DFT results

Formula, Symmetry, Case, Functional, Remark, Result, observed
CeScCdH7, P4/nmm, -, r²SCAN+rVV10, -, V/N 10.8 Å³/atom, -
In2O6W, "P321, #150", -, r²SCAN+rVV10, -, mass density 7.74 g/cm^3; energy above the lowest-energy combination of other phases 6 meV atom⁻¹; cohesive energy per atom 5.52 eV/atom, -
Mn2SiO4 (manganese orthosilicate), "R-3, #148", -, r²SCAN+U, -, calculated band-gap energy 3.02 eV, -
CaHf2MnSe6, "P312, #149", -, DFT (r2SCAN), -, calculated direct band gap 1.09 eV, -
CrRu3Si3, "Pnma, #62", -, DFT (r2SCAN), -, maximum atomic magnetic moment μ_max 2.63 Bohr magnetons; net magnetization 0.00 T; unsigned degree of spin polarisation at EF 0.00 %; energy gain of the FM state over the most stable alternative spin configuration -272 meV per magnetic atom, -
OSeV, "C2/m, #12", -, HSE06+D3, -, mass density 5.11 g/cm^3, -
NiSnTa, "F-43m, #216", -, DFT (r2SCAN), -, shear modulus μ 76 GPa; Young's modulus 197 GPa, -
ClSV, "Cc, #9", -, r²SCAN+rVV10, -, net magnetic moment μ 0.67 μ_B/atom, -
Te2TiV (21-30) surface, "P6_3/mmc, #194", -, r²SCAN+rVV10, perhaps lowered by a distortion, surface energy per unit area 0.96 J/m2, -
GaLaS5Sr2, "Pnma, #62", -, DFT (r2SCAN), -, V/N 28.1 Å³/atom, -
CaMnO5Si, "C2/c, #15", -, r²SCAN+U, -, calculated band-gap energy 2.06 eV, -
Si6Ta5, "P1, #1", -, "the learned potential PET-MAD, at its own relaxed structure and not DFT's", -, "mean atomic volume of the MLFF-optimized structure 15.54 Å³/atom; ML-potential energy of formation for structures optimised with the same potential -0.336 eV/atom; ML-potential decomposition energy (negative if stable, all structures relaxed with the same potential) 210 meV atom⁻¹", -
Mn3O4Sr, "P-43m, #215", -, hybrid DFT (HSE06), -, calculated direct band gap 2.42 eV; mass density 4.43 g/cm^3; energy above the lowest-energy combination of other phases 97 meV atom⁻¹, -
Cr2Ge5Ti4, "Ibam, #72", "u: 5.9, double counting: fixed, bands: pbesol, kelvin: 600", PBEsol+DMFT at 600 K with U = 5.9 eV and a fixed double counting, -, magnetic-ion PDOS normalized to the total DOS at the poorer DMFT gap edge (0 when the gap is absent or determined by a wide band) 0.00 %, -
ScKr2F7, P4mm, -, DFT (r2SCAN), -, enthalpy of formation -1.67 eV/atom, -
Co4RhPt3, Pmm2, -, r²SCAN+DMFT at 600 K with a fixed double counting, -, magnetic-ion PDOS normalized to the total DOS at the poorer DMFT gap edge (0 when the gap is absent or determined by a wide band) 0.00 %, -
La3Mg4O21Sb5, "C2, #5", -, DFT (r2SCAN), -, enthalpy of formation -2.46 eV/atom, -
Cs5Ge2S6Te (11-2) surface, "C2/m, #12", -, DFT (r2SCAN), -, VBM depth below vacuum 3.37 eV, -
Au7NiPd3, "Cm, #8", -, DFT (r2SCAN), -, V/N 16.2 Å³/atom, -
Cu2O4Si, "I4_1/a, #88", -, DFT (r2SCAN), -, net magnetic moment μ 0.00 μ_B/atom, -
Au2HfPtSr, "Pmmn, #59", -, DFT (r2SCAN), -, enthalpy of formation -0.81 eV/atom, -
O6W2Y, "C2/m, #12", -, r²SCAN+U, -, mass density 7.59 g/cm^3; energy above the lowest-energy combination of other phases 143 meV atom⁻¹; density of states at the Fermi level 0.13 per eV per atom, -
Bi3CuSn2, "P3, #143", -, r²SCAN+rVV10, -, V/N 31.1 Å³/atom, -
I2SiY2, "P-3m1, #164", -, DFT (r2SCAN), -, V/N 33.8 Å³/atom, -
CuSn2Ti5, "I4/mcm, #140", -, DFT (PBEsol), -, enthalpy of formation -0.30 eV/atom, -
Al3Mo2Sr3, "Amm2, #38", -, DFT (r2SCAN), -, mass density 3.68 g/cm^3; energy above the lowest-energy combination of other phases 99 meV atom⁻¹; cohesive energy per atom 3.57 eV/atom; density of states at the Fermi level 0.79 per eV per atom, -
Ir3O5, "Pmmm, #47", -, DFT (r2SCAN), -, enthalpy of formation -0.48 eV/atom, -
AsCa3P, "Pnma, #62", -, diffusion Monte Carlo on cohesion (with LDA's fixed nodes), -, atomisation energy per atom calculated with diffusion QMC 3.63 eV/atom, -
Mn2Ga6P, P21212, -, DFT (r2SCAN), -, net magnetic moment μ 0.00 μ_B/atom, -
Er8Mn7O24, "P-1, #2", -, r²SCAN+U, -, V/N 11.0 Å³/atom, -
GaO(OH)·H2O, "P1, #1", non-spin-polarized, r²SCAN+U, -, calculated direct band gap 2.74 eV, -
K2MnO4 (potassium manganate), "Pnma, #62", -, r²SCAN+U, -, enthalpy of formation -1.69 eV/atom, formation enthalpy -1180 kJ/mol (orthorhombic)